MACE-MPA-0 (machine-learned potential) gives a neutral vacant Ni site in titanium vanadium nickel silicide (TiV2NiSi2) in R-3m, no. 166 (24-atom host supercell, chemical potentials taken from the elemental phases) an E_form of 0.58 eV.

r2SCAN+SOC predicts that gold indium tin antimonide (Au4In4Sn3Sb) in P1, no. 1 has a D(E) averaged from about 0.4 eV below to about 0.4 eV above E_F of 0.364 states/eV per atom.

DFT (PBEsol) gives a (001)-oriented intermetallic LaPd2Au surface in Pmma, no. 51 (20.5 Å thick) a work function of 3.89 eV.

HSE06 hybrid DFT predicts that a (100)-oriented intermetallic MnPd2Ga surface in I4/mmm, no. 139 (7.9 Å thick) has a theoretical E_gap of 0.00 eV.